Calculated properties

With ωB97M-V/SMD//B3LYP-D4 with no outer waters, we obtain for the water-solvated [Sr(C3H2O4)(H2O)7] complex (square antiprismatic, singlet, ligand bound by 1 carboxyl O; ligand, in any protonation state: malonate) an intrinsic atomic orbital charge on Sr of 1.78 e, an intrinsic atomic orbital charge on the malonate ligand of -1.72 e, a mean intrinsic atomic orbital charge per water ligand of -0.01 e and an intrinsic atomic orbital charge on the most positive H of 0.423 e.